{"formula": "Si(111):OH (one OH bound to each first-layer Si)", "case": "etch step (*Si)3Si(OH) + HCl(g) → (*Si)2SiCl(OH) + *SiH (HCl breaking the Si-Si back bond), 1.15 nm² cell", "xc": "r2SCAN+rVV10", "new Si-Cl bond length in the product [Å]": 2.11, "new Si-H bond length in the product [Å]": 1.50}